- otherwise H-covered Si(110), band of the torsion of SiH bonded to Ge (mixed with the bend of H bonded to two Si; one mode per cell) at the reacting site after the step SiH2Cl* → SiH* + HCl(g) (at two bonded surface atoms (Ge-SiH2Cl and Ge-H)), 1.3 nm² cell: r²SCAN+rVV10 (remark: not checked against measurements; this method's intensities are noisy on Si and Ge, and weak ones by twofold or more; the product may have lower forms) IR band intensity per simulation cell (electric field along the surface normal) 1.3 km/mol
- α-cristobalite SiO2(101) surface with 4.9 single silanol groups per nm², band of the skeletal bend at N bonded to two C and Si (mixed with the skeletal bend at Si bonded to two C, N and O; one mode per cell) at the reacting site after the step O-H* + SiMe2(NMe2)2 → O-SiMe2(NMe2)* + HNMe2, 1.6 nm² per periodic cell: PBEsol (remark: not checked against measurements; the product may have lower forms; less sure, as it couples to atoms that were held) IR band intensity per simulation cell (electric field along the surface normal) 63 km/mol
- a-Si3N4 surface model with NH2 and NH terminations (areal densities of 4.3 and 4.3 nm⁻², respectively), band of the rock of NH2 bonded to Si (the lower in wavenumber of 2 such; 4 modes per cell), 1.2 nm² per periodic cell: r²SCAN+rVV10 (remark: not checked against measurements; one small patch, and a learned potential made the glass) IR band intensity per simulation cell (electric field along the surface normal) 37 km/mol